ωB97M-V//ωB97X-D3(BJ) predicts that the gas-phase dissociative ionization e⁻ + CoCp(CO)(SMe2) → CoCp(CO) + Me2S⁺ + 2 e⁻ (remark: not checked against measurements; the double hybrid and the other functionals disagree; a ground state's spin is unsure) has a 0 K thermochemical threshold energy of 9.16 eV.
HSE06 on r2SCAN geometries predicts that an O atom (bonded to 2 In, 1 Ga and 1 Zn; 3.92 Å from the defect) at an O vacancy with one H 4.0 Å away (charge +1; as H on metal; the missing O was bonded to 1 In and 2 Zn; the metals nearest to the vacant site are Zn at 1.8 Å, In at 2.2 Å, Zn at 2.3 Å, In at 2.8 Å and Ga at 3.1 Å) in amorphous InGaZnO<sub>4</sub> cooled from the melt at 270 K/ps (remark: such values missed their lab check; a learned potential made the glass; includes a lasting rearrangement of the glass) has a ¹⁷O quadrupolar coupling constant C_Q of 2.55 MHz.
DFT-r2SCAN predicts that an O atom (bonded to 4 Ga; 2.76 Å from the defect) at interstitial H (charge +1; as a hydroxyl; nearest metals Ga at 2.3 Å, Ga at 2.4 Å, Ga at 2.5 Å, Ga at 2.6 Å and Ga at 3.4 Å) in amorphous ternary oxide containing gallium and zinc in a mole ratio of 5 to 1 (remark: such values missed their lab check; a learned potential made the glass; includes a lasting rearrangement of the glass) has a ¹⁷O quadrupolar coupling constant C_Q of 2.02 MHz and an electric-field-gradient (EFG) asymmetry η of 0.79.
optB88-vdW//rev-vdW-DF2 gives AlH3(N(CH3)3) adsorbed on Mo(110) precovered with 2.3 acac per nm² (1.75 nm² cell, acac: acetylacetonate) (remark: the same calculation in rev-vdW-DF2 missed its lab check on clean surfaces; it may split as it lands; an adsorbed state may be short-lived; the layer has a lower arrangement that the search missed; the clean surface's cell may differ in width) a change in adsorbate binding energy from the clean surface (positive = weakened, negative = strengthened) of 0.73 eV.
DFT-HSE06 gives the Al–Ta complex (AlZr–TaZr) in m-ZrO<sub>2</sub> (charge -1, spin 1/2, about C1 symmetry, nucleus: Zr with 7 O at 2.06 to 2.34 Å, 3.24 Å from the atom with the most spin) (remark: hardly checked against measurements for such a metal; the isotropic part lacks core polarization) a ⁹¹Zr anisotropic hyperfine coupling constant b (A∥ = a + 2b) of 2.08 MHz.
DFT-r2SCAN predicts that a Si dangling bond (backed by two Si and one O) with added F near the interface of Hf0.5Zr0.5O2/SiO2 on Si(001) (0.5 Å into the Si from interface 4, the lower (001) face of Si against SiO2) (remark: one site in one model; the site was built around H, so may be tight; a lower structure may be missing; not checked against measurements) has an E<sub>bind</sub> of F (isolated-atom reference, positive = stable against loss of the atom), same charge 0 with and without the atom of 6.36 eV, an energy required to remove F as a free atom with E<sub>F</sub> at the top of the Si valence band of 6.36 eV, a fluorine binding energy referenced to the free atom for a Fermi level in the middle of the silicon band gap (positive when bound) of 6.36 eV and a binding energy relative to an isolated F atom with the Fermi level at the Si conduction band minimum (positive = bound) of 6.36 eV.
PBE0-D3(BJ) on r2SCAN+rVV10 geometries predicts that the reaction Ta-N + CH3OH → Ta-OCH3 + H-N of one molecule with one Ta-N bond in glassy Ta<sub>3</sub>N<sub>5</sub> (one representative bond of length 2.2 Å between the attacked Ta (bound to 6 N) and the departing N (bound to 4 Ta, at 97°, 112° and 122° to the bond)) (remark: the same calculation in r2SCAN+rVV10 missed its lab check on reaction energies; a learned potential made the glass; other bonds change too; the search is unsure in glasses with a metal; the molecule splits at another bond first) has a reaction energy relative to the gas-phase molecule and the pristine glass (negative = exothermic) of 3.42 eV.
DFT-HSE06 predicts that the B–Mg complex (BC–MgC) in diamond (C) (charge +1, spin 1, about C3v symmetry, nucleus: C with 3 C at 1.48 to 1.50 Å and 1 Mg at 1.92 Å, with the most spin, mean of 3 alike) has a ¹³C hyperfine tensor eigenvalue with the smallest absolute value of 13.0 MHz, an A(¹³C) principal value (second largest in magnitude) of 13.5 MHz, a ¹³C hyperfine tensor eigenvalue with the largest absolute value of 89.0 MHz and a core-polarization contribution to the ¹³C isotropic hyperfine coupling constant of -29.5 MHz.
harmonic transition-state theory on rev-vdW-DF2 predicts that SiH<sub>3</sub>CH<sub>3</sub>(ad) → SiH<sub>2</sub>CH<sub>3</sub>(ad) + H(ad) on Ni/Si-terminated NiSi(111) precovered with PF<sub>3</sub> at 2.6 × 10¹⁴ cm⁻² (supercell area of 1.16 nm²) (remark: this method missed its lab check on clean surfaces' barriers; the layer rearranges into a higher form than its reference, and a lower one may exist) has a log10 of the reverse rate coefficient in s⁻¹ per surface site at 300 °C, for unit coverages of the reacting species of -0.7.
PBEsol on r2SCAN geometries predicts that Cr in solid solution in HfN (Fm-3m, No. 225) (chemical-potential range limited by precipitation of the pure elements or by vacancies forming spontaneously, without other compounds as competing phases) (remark: not checked against measurements) has an equilibrium E<sub>a</sub> for interstitial diffusion from the ground-state site, Hf-rich of 6.13 eV and an equilibrium E<sub>a</sub> for interstitial diffusion from the ground-state site, N-rich of 8.03 eV.
ωB97M-V//ωB97X-D3(BJ) gives gaseous BCl2(iPr-amd) (name: dichloro(N,N'-diisopropylacetamidinato)borane) a weight of C-centered 2p orbitals in the relaxed anion's excess-electron orbital of 48 %, a weight of N-centered 2p orbitals in the relaxed anion's excess-electron orbital of 26 %, a weight of H-centered 1s orbitals in the relaxed anion's excess-electron orbital of 7 %, a weight of C-centered 2s orbitals in the relaxed anion's excess-electron orbital of 6 %, a fraction of the relaxed anion's excess-electron orbital outside the occupied free-atom shells of 6 % and an RMS orbital radius of the additional electron in the relaxed negative ion of 1.9 Å.
LAK ΔSCF on r2SCAN geometries gives an O atom (neighbours In at 2.07 Å (which has 5 O), In at 2.12 Å (6 O), In at 2.20 Å (5 O); 2.66 Å from the defect) at interstitial H (charge -1; as H on metal; nearest metals In at 1.8 Å, In at 2.0 Å, In at 2.9 Å, In at 3.1 Å and In at 3.1 Å) in amorphous In2O3 (remark: not checked against measurements; a learned potential made the glass; usually not the lowest form at this charge; includes a lasting rearrangement of the glass; without the cell's charged background, about 0.2 eV higher per unit of positive charge) an O 1s core-level binding energy shift relative to the O average in the defect-free film of -0.35 eV.